* Hf2PSe in No. 160: r2SCAN cell volume per atom 18.9 Å3/atom
* C8H24N6NiO4 in No. 2: r²SCAN+rVV10 m*_DOS (electrons) 6.6 mₑ, NC (300 K) 4.2e+20 per cm³, ΔE to next CB (same spin) 0.10 eV, separation between Ec↑ and Ec↓ 0.08 eV, effective hole mass 5.0 mₑ, density-of-states mass md* for holes 4.0 mₑ